Computed values

DFT-r2SCAN run on tetrataenite (FeNi), Re on the Ni site (Re_Ni), x_Re = 12.5% (remark: doubtful) finished: lattice constant a = 2.517 Å, cell parameter along the c axis = 3.582 Å, mean dopant–neighbour distance over the 12 closest atoms = 2.550 Å, relative variation of the volume per atom = 1.660 %
HLE17 run on rock-salt PbSe in Fm-3m finished: theoretical largest eigenvalue gap in the neighborhood of the Fermi level = 1.178 eV, theoretical E_LUMO − E_HOMO = 1.178 eV; vs measured: band gap 0.27 eV (cubic, 300 K)
DFT-PBEsol run on Ni4Co3Mo(1 0 0) surface in #139, 5.2 Å thick film finished: net spin moment = 0.66 μ_B/atom
PET-MAD-S 1.6 (machine-learned potential) run on ZnCa3N in #221 finished: formation energy from the elements = -0.59 eV/atom
DFT (LDA) run on YSc2CBi in #10, Ge on the Bi site (Ge_Bi), sublattice concentration 1/6 finished: DOS near EF (about ±0.4 eV) = 0.723 states/eV per atom
DFT-PBEsol run on AlPt2Ba2(11-20) surface in #166, 6.5 Å thick film (remark: doubtful) finished: DOS near EF (about ±0.2 eV) = 0.622 states/eV per atom
DFT-HSE06 run on Sn2CoFeLa2N2 in #115 finished: net spin moment = 0.49 μ_B/atom
DFT-HSE06 run on Al5Ni3Pt2 in #10 finished: DOS near EF (about ±0.2 eV) = 0.280 states/eV per atom
optB88-vdW run on Sn2Zr3HfN2 in #156, Ti on the Zr site (Ti_Zr) (site 1 of 3), sublattice concentration 1/12 (remark: doubtful: it includes the strain energy of another functional's geometry) finished: energy of substitution = 0.27 eV
DFT-HSE06 run on Mn3VTe8, free-standing 2D crystal finished: DOS near EF (about ±0.4 eV) = 0.228 states/eV per atom, spin polarisation near the Fermi level = 45.69 %, largest single-site spin moment (m_max) = 3.949 μB
DFT-PBEsol run on calcium ruthenium trioxide (CaRuO3) in #167, (11-20) surface, 11.0 Å thick film finished: electron work function = 4.61 eV
HSE03 run on indium(III) telluride (In2Te3) in #167, (10-11) surface, 9.2 Å thick film (remark: doubtful: this k-mesh is coarse for a metal) finished: CBM depth below vacuum = 4.87 eV